LDA gives the BaCuSn₂(001) surface in Cmcm (6.9 Å thin film) a work function of 3.8 eV.
r²SCAN gives the Ag₃In(0001) surface in P6₃/mmc (9.5 Å thin film) a work function of 4.4 eV.
HSE predicts that Sb substituting for Te (next to 2 Hf and 1 Pt) in a sheet of Hf2PtSe4Te2 (1 in 10) (remark: doubtful) has a work function of 4.5 eV.
r2SCAN+SOC predicts that the Hf₃MoRu₂(110) surface in P4/mmm (4.5 Å thin film) has a work function of 3.9 eV.
HSE gives a (11-20) film of BaZnGe (about 9 Å thick, with La for the outermost Ba) (remark: doubtful: this k-mesh is coarse for a metal) a work function of 3.3 eV.
HSE gives a (101̄0) thin film of Rh₂In₂Sn (approximately 8 Å thick, indexed in the unit cell of the ordered structure) a work function of 4.5 eV.
r²SCAN gives the (010) surface of Sr5Si4 in C2/m (7.2 Å film) a work function of 3.2 eV.
HSE06+D3(BJ) gives a nanosheet of Hf₂NbTe₆ in C2/m (1L) a work function of 4.7 eV.